Computed values

We ran r2SCAN+DMFT at 600 K, paramagnetic, with an assumed rate for phonons on MgRuO4 in P2/c and found that its resistivity at 600 K by DMFT is 385 μΩ cm and its Seebeck coefficient at 600 K by DMFT is -9.2 μV/K. When Bi5Ru2O12 in C2/m is calculated with r2SCAN+DMFT at 600 K, paramagnetic, with an assumed rate for phonons, the resistivity at 600 K by DMFT is 2547 μΩ cm and the Seebeck coefficient at 600 K by DMFT is -35.7 μV/K. When Nd5CoTe2 in I4/mcm (double counting: fixed, bands: r2scan, kelvin: 600) is calculated with r2SCAN+DMFT at 600 K with a fixed double counting, paramagnetic, with an assumed rate for phonons (remark: with mostly assumed scattering), the resistivity at 600 K by DMFT is 152 μΩ cm and the Seebeck coefficient at 600 K by DMFT is -20.6 μV/K. We ran r2SCAN+DMFT at 600 K with a fixed double counting, paramagnetic, with an assumed rate for phonons on Fe$_2$Ni$_7$ in P-31m and found that its resistivity at 600 K by DMFT is 54 μΩ cm and its Seebeck coefficient at 600 K by DMFT is 19.3 μV/K. We ran r2SCAN+DMFT at 600 K with a fixed double counting, paramagnetic, with an assumed rate for phonons on rhombohedral praseodymium cobalt boride (PrCo₁₂B₆) in R3̄m, rhombohedral (remark: with mostly assumed scattering) and found that its resistivity at 600 K by DMFT is 72 μΩ cm. When Mn$_3$Co$_4$Si in I4/mmm (double counting: fixed, bands: r2scan, kelvin: 600) is calculated with r2SCAN+DMFT at 600 K with a fixed double counting, paramagnetic, with an assumed rate for phonons, the resistivity at 600 K by DMFT is 171 μΩ cm and the Seebeck coefficient at 600 K by DMFT is 10.8 μV/K. We ran PBEsol+DMFT at 600 K, paramagnetic, with an assumed rate for phonons on Sr$_3$CaMn$_2$FeO$_{10}$ in I4mm and found that its resistivity at 600 K by DMFT is 705 μΩ cm and its Seebeck coefficient at 600 K by DMFT is -16.9 μV/K. We ran r2SCAN+DMFT at 600 K with a fixed double counting, paramagnetic, with an assumed rate for phonons on Ta3Mn2 in P4/mmm (remark: with mostly assumed scattering) and found that its resistivity at 600 K by DMFT is 34 μΩ cm and its paramagnet's Seebeck coefficient at 600 K by DMFT is 9 μV/K.